First-principles data

Calculations on TbWO$_{4}$Br [P$\bar{1}$, #2] with r2SCAN yield a self-trapped electron level depth of 2.08 eV and a self-trapping energy E$_{ST}$ for electrons of 0.77 eV.
With HSE06, we obtain for stannite Cu$_{2}$ZnGeTe$_{4}$ (NSP calculation) a heat of formation of -0.30 eV atom⁻¹.